DFT results

formula; symmetry; functional; density of states within about 0.4 eV of the Fermi energy [states/eV per atom]; spin polarization P close to the Fermi level [%]; highest spin magnetic moment among all atomic sites [Bohr magnetons]
Sn4Pt3MnBa2; P-4m2; LDA; 0.580; -5.57; 3.802